crystal  system  method  remark  result
a-In-Ga-O (cation ratio In:Ga = 2:1)  O atom (bonded to 3 In and 1 Ga; 3.08 Å from the defect) at interstitial H (charge +1; as a hydroxyl; nearest metals Ga at 2.4 Å, In at 2.7 Å, Ga at 2.8 Å, Ga at 3.0 Å and In at 3.2 Å)  r²SCAN  such values missed their lab check; a learned potential made the glass  ¹⁷O NMR quadrupolar coupling parameter C_Q 2.65 MHz; EFG asymmetry parameter η 0.15
amorphous In-Ga oxide (In:Ga = 3:1)  O atom (bonded to 1 In and 2 Ga; 2.69 Å from the defect) at an O vacancy holding one H (charge +1; as H on metal; the missing O was bonded to 3 In and 1 Ga; nearest metals In at 2.0 Å, In at 2.2 Å, In at 2.3 Å, Ga at 2.9 Å and In at 3.7 Å)  r²SCAN  such values missed their lab check; a learned potential made the glass  ¹⁷O NMR quadrupolar coupling parameter C_Q 6.44 MHz; EFG asymmetry parameter η 0.24
underdense amorphous InGaZnO$_4$ of density 5.24 g/cm³  O atom (neighbours Ga at 1.84 Å (which has 4 O), Zn at 1.85 Å (3 O), Zn at 1.90 Å (3 O); 2.82 Å from the defect) at an O vacancy (charge 0; the missing O was bonded to 1 In and 3 Zn; nearest metals Zn at 1.8 Å, In at 1.9 Å, Zn at 2.3 Å and Zn at 2.7 Å)  r²SCAN  such values missed their lab check; a learned potential made the glass  ¹⁷O NMR quadrupolar coupling parameter C_Q 5.48 MHz; EFG asymmetry parameter η 0.27
amorphous In-Ga-Zn oxide (In:Ga:Zn = 2:1:1)  O atom (bonded to 2 In and 1 Ga at 1.82 to 2.12 Å), defect-free, quenched sample 7  r2SCAN with semicore states  such values missed their lab check; a learned potential made the glass; the sign means little, as η is near 1  ¹⁷O NMR quadrupolar coupling parameter C_Q -3.33 MHz
a-InGaZnO (In:Ga:Zn = 1:1:2)  O atom (bonded to 1 In, 1 Ga and 2 Zn; 2.91 Å from the defect) at an O vacancy (charge 0; the missing O was bonded to 1 Ga and 2 Zn; nearest metals Ga at 1.5 Å, Zn at 1.6 Å, Zn at 2.0 Å, Zn at 3.5 Å and Zn at 3.6 Å)  LAK on r2SCAN geometries  such values missed their lab check; a learned potential made the glass  ¹⁷O NMR quadrupolar coupling parameter C_Q 1.86 MHz
a-InGaZnO (In:Ga:Zn = 5:1:6)  O atom (bonded to 4 In and 1 Ga; to 3 In and 1 Ga without the defect; 3.53 Å from the defect) at interstitial H (charge -1; as a hydroxyl; nearest metals Zn at 2.3 Å, In at 2.6 Å, In at 2.8 Å, Zn at 2.9 Å and In at 2.9 Å)  r²SCAN  such values missed their lab check; a learned potential made the glass; it may ionize in a larger cell; metals trap two of the electrons, and in HSE06 such forms are almost never as stable as charge +1; the sign means little, as η is near 1  ¹⁷O NMR quadrupolar coupling parameter C_Q 2.82 MHz; EFG asymmetry parameter η 0.95
amorphous Ga-Zn oxide (Ga:Zn = 1:5)  O atom (bonded to 4 Zn; 3.91 Å from the defect) at interstitial H (charge +1; as a hydroxyl; nearest metals Zn at 2.4 Å, Zn at 2.5 Å, Zn at 2.5 Å, Zn at 2.6 Å and Zn at 2.6 Å)  HSE06 on r2SCAN geometries  such values missed their lab check; a learned potential made the glass  ¹⁷O NMR quadrupolar coupling parameter C_Q -2.65 MHz
a-InGaZnO (In:Ga:Zn = 1:3:2)  O atom (bonded to 1 Ga and 3 Zn; 3.85 Å from the defect) at interstitial H (charge +1; as a hydroxyl; nearest metals Ga at 2.3 Å, Zn at 2.4 Å, Ga at 3.3 Å, Zn at 3.3 Å and Zn at 3.4 Å)  LAK on r2SCAN geometries  such values missed their lab check; a learned potential made the glass; the sign means little, as η is near 1  ¹⁷O NMR quadrupolar coupling parameter C_Q 1.83 MHz